Simulation summary

At the DFT-r2SCAN level, the 12 O atoms (those within 4 Å of the defect) at an O vacancy (charge 0; the missing O was bonded to 2 In and 1 Zn; nearest metals In at 1.6 Å, Zn at 1.6 Å, In at 2.1 Å, Zn at 2.9 Å and Zn at 3.2 Å) in amorphous In-Zn-O with In:Zn = 1:2 (remark: not checked against measurements; a learned potential made the glass) shows a mean initial-state ΔEB(O 1s) relative to the same atoms with no defect of 0.02 eV.
According to DFT-r2SCAN, the 13 O atoms (those within 4 Å of the defect) at an O vacancy holding one H (charge +1; as H on metal; the missing O was bonded to 3 Ga; nearest metals Ga at 1.9 Å, Ga at 2.0 Å, Ga at 2.1 Å, Ga at 3.0 Å and Ga at 3.5 Å) in amorphous Ga-Zn-O with Ga:Zn = 5:1 (remark: not checked against measurements; a learned potential made the glass; without the cell's charged background, about 0.2 eV higher per unit of positive charge) has a mean initial-state ΔEB(O 1s) relative to the same atoms with no defect of 0.09 eV.
At the DFT-r2SCAN level, the 12 non-hydroxyl O atoms (those within 4 Å of the defect) at interstitial H (charge +1; as a hydroxyl; nearest metals In at 2.6 Å, Ga at 2.6 Å, In at 2.7 Å, In at 2.8 Å and In at 3.5 Å) in amorphous In-Ga oxide (In:Ga = 2:1) (remark: not checked against measurements; a learned potential made the glass; without the cell's charged background, about 0.2 eV higher per unit of positive charge) shows a mean initial-state ΔEB(O 1s) relative to the same atoms with no defect of 0.05 eV.
According to DFT-r2SCAN, the 27 non-hydroxyl O atoms (those within 4 Å of the defect) at an O vacancy with two H 3.4 and 5.8 Å away (charge +2; as one H on metal and a hydroxyl; the missing O was bonded to 2 Ga and 1 Zn; the metals nearest to the vacant site are Ga at 1.7 Å, Ga at 2.0 Å, Zn at 2.2 Å, Ga at 3.3 Å and Zn at 3.4 Å) in amorphous Ga-Zn oxide (Ga:Zn = 2:1) (remark: not checked against measurements; a learned potential made the glass; includes a lasting rearrangement of the glass; without the cell's charged background, about 0.2 eV higher per unit of positive charge) has a mean initial-state ΔEB(O 1s) relative to the same atoms with no defect of 0.14 eV.
At the DFT-r2SCAN level, the 9 O atoms (those within 4 Å of the defect) at an O vacancy (charge +2; the missing O was bonded to 1 Ga and 2 Zn; nearest metals Ga at 1.8 Å, Zn at 2.1 Å, Zn at 2.5 Å, Zn at 3.2 Å and Zn at 3.6 Å) in amorphous Ga-Zn-O with Ga:Zn = 1:5 (remark: not checked against measurements; a learned potential made the glass; without the cell's charged background, about 0.2 eV higher per unit of positive charge) shows a mean initial-state ΔEB(O 1s) relative to the same atoms with no defect of 0.19 eV.
According to DFT-r2SCAN, the 13 O atoms (those within 4 Å of the defect) at an O vacancy (charge +2; the missing O was bonded to 1 In and 2 Ga; nearest metals Ga at 1.9 Å, Ga at 2.1 Å, In at 2.1 Å, In at 3.3 Å and Ga at 3.5 Å) in amorphous oxide with a metal composition of In:Ga:Zn = 3:2:1 (remark: not checked against measurements; a learned potential made the glass; includes a lasting rearrangement of the glass; without the cell's charged background, about 0.2 eV higher per unit of positive charge) has a mean initial-state ΔEB(O 1s) relative to the same atoms with no defect of 0.45 eV.
At the DFT-r2SCAN level, the 12 O atoms (those within 4 Å of the defect) at interstitial H (charge -1; as H on metal; nearest metals Zn at 1.6 Å, Zn at 1.6 Å, Ga at 3.0 Å, Zn at 3.5 Å and Zn at 3.6 Å) in amorphous Ga-Zn-O with Ga:Zn = 1:2 (remark: not checked against measurements; a learned potential made the glass; usually not the lowest form at this charge; includes a lasting rearrangement of the glass; without the cell's charged background, about 0.2 eV higher per unit of positive charge) shows a mean initial-state ΔEB(O 1s) relative to the same atoms with no defect of 0.05 eV.
According to DFT-r2SCAN, the 13 O atoms (those within 4 Å of the defect) at an O vacancy holding one H (charge +1; as H on metal; the missing O was bonded to 1 In and 2 Ga; nearest metals Ga at 1.7 Å, Ga at 1.8 Å, In at 2.6 Å, Ga at 3.3 Å and In at 3.7 Å) in amorphous In-Ga-O with In:Ga = 1:5 (remark: not checked against measurements; a learned potential made the glass; without the cell's charged background, about 0.2 eV higher per unit of positive charge) has a mean initial-state ΔEB(O 1s) relative to the same atoms with no defect of 0.14 eV.
According to DFT-r2SCAN, the 11 O atoms (those within 4 Å of the defect) at an O vacancy (charge 0; the missing O was bonded to 4 Zn; nearest metals Zn at 1.6 Å, Zn at 1.9 Å, Zn at 1.9 Å, Zn at 3.0 Å and In at 3.6 Å) in amorphous In-Ga-Zn oxide (In:Ga:Zn = 1:1:4) (remark: not checked against measurements; a learned potential made the glass) has a mean initial-state ΔEB(O 1s) relative to the same atoms with no defect of -0.04 eV.
At the DFT-r2SCAN level, the 13 O atoms (those within 4 Å of the defect) at an O vacancy holding one H (charge +1; as H on metal; the missing O was bonded to 3 Ga; nearest metals Ga at 1.8 Å, Ga at 1.8 Å, Ga at 3.3 Å, Ga at 3.4 Å and Ga at 3.4 Å) in amorphous oxide with a metal composition of In:Ga:Zn = 1:3:2 (remark: not checked against measurements; a learned potential made the glass; without the cell's charged background, about 0.2 eV higher per unit of positive charge) shows a mean initial-state ΔEB(O 1s) relative to the same atoms with no defect of -0.18 eV.
At the DFT-r2SCAN level, the 19 O atoms (those within 4 Å of the defect) at an O vacancy with one H 3.1 Å away (charge -1; as H on metal; the missing O was bonded to 2 Ga and 1 Zn; the metals nearest to the vacant site are In at 1.8 Å, Zn at 2.1 Å, Ga at 2.7 Å, In at 3.0 Å and Ga at 3.1 Å) in amorphous oxide with a metal composition of In:Ga:Zn = 1:1:2 (remark: not checked against measurements; a learned potential made the glass; it may ionize in a larger cell; metals trap two of the electrons, and in HSE06 such forms are almost never as stable as charge +1; without the cell's charged background, about 0.2 eV higher per unit of positive charge) shows a mean initial-state ΔEB(O 1s) relative to the same atoms with no defect of -0.09 eV.
According to DFT-r2SCAN, the 10 O atoms (those within 4 Å of the defect) at interstitial H (charge -1; as H on metal; nearest metals Zn at 1.6 Å, Ga at 1.8 Å, In at 2.8 Å, In at 3.1 Å and In at 3.3 Å) in amorphous oxide with a metal composition of In:Ga:Zn = 2:1:2 (remark: not checked against measurements; a learned potential made the glass; usually not the lowest form at this charge; without the cell's charged background, about 0.2 eV higher per unit of positive charge) has a mean initial-state ΔEB(O 1s) relative to the same atoms with no defect of -0.22 eV.